| Compound | Space group | Case | Functional | Remark | Result |
|---|---|---|---|---|---|
| BF2 | P21/c | at 1 GPa | HSE06+D3 | - | computed band gap 6.80 eV |
| Ba2Se3 | I41md | - | PBEsol | - | formation energy from the elements -1.63 eV atom⁻¹ |
| WCs2O2S2 | C2/c | biaxially strained by -2.25% in the (001) plane, cell otherwise fixed | r2SCAN | without LO-TO splitting | ω_max(Γ) 908 cm-1 |
| ordered In0.5Al0.5Bi | I-42d | - | PET-MAD-S 1.6 (machine-learned potential) | without LO-TO splitting | ω_max(Γ) 289 cm-1 |
| YInSc5N7 | R3m | - | r2SCAN | - | lowest zone-center optical phonon frequency (negative if imaginary) 76.84 cm-1; direction-averaged lattice contribution to the thermal conductivity at 300 K 12.02 W/m-K; κ_ph(300 K) perpendicular to the c axis 13.38 W/m-K; lattice thermal conductivity in the c direction at 300 K 9.280 W/m-K; average lattice thermal conductivity of the isotopically pure crystal at 300 K 12.02 W/m-K |
| PbMo3 | Pm-3n | - | N12 | - | electronic DOS in a window of about ±0.2 eV centered on the Fermi energy 0.659 states/eV per atom |
| MgCs2SiS4 | I-42m | - | r2SCAN+D3(BJ)-ATM+SOC | - | m_e* 0.35 m_0 |
| Cd3ZnO4 | I4/mmm | - | vdW-DF | - | electronic DOS in a window of about ±0.2 eV centered on the Fermi energy 0.143 states/eV per atom |